Calculated properties

1. CaMg₃La₂Pt₄ (C222, #21): r²SCAN density 8.761 g/cm³, mean distance to the nearest neighbour 2.825 Å, lattice constant a 5.924 Å, lattice constant b 12.66 Å, lattice constant c 5.921 Å, mean distance from Mg to its 8 nearest neighbours 2.853 Å
2. GdYC₄ (Cmmm, #65): GGA-PBEsol density 5.944 g/cm³, mean distance to the nearest neighbour 1.681 Å, mean distance from Y to its 10 nearest neighbours 2.615 Å, mean distance from Gd to its 10 nearest neighbours 2.615 Å
3. Ga₄Al₂In₂TeSe₃S₄ (Cm, #8): rev-vdW-DF2 density 4.336 g/cm³, mean distance to the nearest neighbour 2.480 Å, lattice constant a 32.72 Å, lattice constant b 3.820 Å, lattice constant c 6.597 Å, β of the conventional cell 101.4 °
4. Fe₂PtCo₅Ni (Cm, #8): GGA-PBEsol density 10.90 g/cm³, mean distance to the nearest neighbour 2.446 Å, lattice constant a 7.945 Å, lattice constant b 3.539 Å, lattice constant c 7.555 Å, β of the conventional cell 108.8 °
5. Na₂ZnCuF₆ (Amm2, #38): GGA-PBEsol density 4.226 g/cm³, mean distance to the nearest neighbour 2.076 Å, lattice constant a 14.85 Å, lattice constant b 3.062 Å, lattice constant c 9.988 Å, mean distance from Cu to its 6 nearest neighbours 2.023 Å
6. Y2FeAl6 (Fm-3m): GGA-PBEsol density 4.095 g/cm³, mean distance to the nearest neighbour 2.504 Å, lattice constant a 8.625 Å, mean distance from Al to its 5 nearest neighbours 2.693 Å
7. Zr6CoRu3Sn6 (P-6): r²SCAN density 8.476 g/cm³, mean distance to the nearest neighbour 2.802 Å, lattice constant a 7.435 Å, lattice constant c 6.637 Å, mean distance from Co to its 9 nearest neighbours 2.791 Å, mean distance from Ru to its 9 nearest neighbours 2.821 Å
8. SrCa₃Pd₂Ni₂As₈ (Cm, #8): r²SCAN density 5.852 g/cm³, mean distance to the nearest neighbour 2.598 Å, lattice constant a 8.670 Å, lattice constant b 9.031 Å, lattice constant c 8.524 Å, β of the conventional cell 104.7 °
9. BaSrSn₂F₁₂ (R3̄m, #166): HSE density 4.858 g/cm³, mean distance to the nearest neighbour 2.070 Å, lattice constant a 7.435 Å, lattice constant c 14.79 Å, mean distance from Ba to its 12 nearest neighbours 2.906 Å, mean distance from Sr to its 12 nearest neighbours 2.760 Å
10. Na₅CuN₂ (I4/mmm, #139): r²SCAN density 1.866 g/cm³, mean distance to the nearest neighbour 2.162 Å, lattice constant a 6.710 Å, lattice constant c 8.165 Å, mean distance from Cu to its 2 nearest neighbours 1.845 Å, mean distance from Na to its 2 nearest neighbours 2.352 Å
11. Sr₂SnTe₃ (C2/c, #15): HSE density 5.155 g/cm³, mean distance to the nearest neighbour 3.194 Å, lattice constant a 14.82 Å, lattice constant b 6.635 Å, lattice constant c 9.347 Å, β of the conventional cell 108.4 °
12. CsRbLi₂Mo₂O₈ (P3, #143): HSE density 3.423 g/cm³, mean distance to the nearest neighbour 1.960 Å, lattice constant a 5.661 Å, lattice constant c 9.652 Å, mean distance from Rb to its 3 nearest neighbours 2.951 Å, mean distance from Cs to its 3 nearest neighbours 3.073 Å
13. HgSiO₃ (R3̄c, #167): HSE density 9.664 g/cm³, mean distance to the nearest neighbour 1.919 Å, lattice constant a 5.106 Å, lattice constant c 12.63 Å, mean distance from Si to its 6 nearest neighbours 1.836 Å
14. Sb₂WO₆ (C2/m, #12): GGA-PBEsol density 7.040 g/cm³, mean distance to the nearest neighbour 1.962 Å, lattice constant a 16.53 Å, lattice constant b 3.713 Å, lattice constant c 8.268 Å, β of the conventional cell 103.4 ° [lab value: Sb2WO6 (tungstibite, P21212): density 6.9 g/cm³ (single crystal)]
15. Cu₃AgN₄C₄O₄ (P1̄, #2): rev-vdW-DF2 (remark: doubtful) density 3.370 g/cm³
16. MnFePtNi9 (Amm2): r²SCAN density 10.17 g/cm³, mean distance to the nearest neighbour 2.482 Å, lattice constant a 3.554 Å, lattice constant b 5.052 Å, lattice constant c 15.17 Å, mean distance from Fe to its 12 nearest neighbours 2.498 Å
17. Rb₄InGa₅ (Imm2, #44): HSE density 4.246 g/cm³, mean distance to the nearest neighbour 2.990 Å, lattice constant a 6.277 Å, lattice constant b 15.59 Å, lattice constant c 6.436 Å, mean distance from Ga to its 4 nearest neighbours 2.715 Å
18. PdPtAuZn (I4/mmm, #139): r²SCAN density 15.45 g/cm³, mean distance to the nearest neighbour 2.663 Å, lattice constant a 4.141 Å, lattice constant c 14.14 Å, mean distance from Pd to its 13 nearest neighbours 2.821 Å, mean distance from Pt to its 13 nearest neighbours 2.821 Å
19. CSi₄ (Imm2, #44): r²SCAN density 2.655 g/cm³, mean distance to the nearest neighbour 2.051 Å, lattice constant a 3.500 Å, lattice constant b 17.63 Å, lattice constant c 5.043 Å, mean distance from C to its 4 nearest neighbours 1.972 Å
20. Sc₄PTeS₂ (Imma, #74): r²SCAN density 4.116 g/cm³, mean distance to the nearest neighbour 2.667 Å, lattice constant a 7.676 Å, lattice constant b 10.93 Å, lattice constant c 7.740 Å, mean distance from Te to its 6 nearest neighbours 2.731 Å
21. OsInO₄ (P2₁/c, #14): r²SCAN density 8.545 g/cm³, mean distance to the nearest neighbour 1.982 Å, lattice constant a 5.744 Å, lattice constant b 4.727 Å, lattice constant c 5.634 Å, β of the conventional cell 110.3 °
22. HfVMnSi2 (C2/m): r²SCAN density 7.809 g/cm³, mean distance to the nearest neighbour 2.407 Å, lattice constant a 9.262 Å, lattice constant b 4.004 Å, lattice constant c 9.035 Å, β of the conventional cell 120.2 °
23. Nb₃V₃IrAu (R3, #146): r²SCAN density 10.90 g/cm³, mean distance to the nearest neighbour 2.524 Å, lattice constant a 7.066 Å, lattice constant c 8.676 Å, mean distance from V to its 14 nearest neighbours 2.899 Å, mean distance from Nb to its 14 nearest neighbours 2.913 Å
24. Ti5Mn3In (Imm2): GGA-PBEsol density 6.598 g/cm³, mean distance to the nearest neighbour 2.471 Å, lattice constant a 3.038 Å, lattice constant b 9.008 Å, lattice constant c 9.545 Å, mean distance from Ti to its 12 nearest neighbours 2.793 Å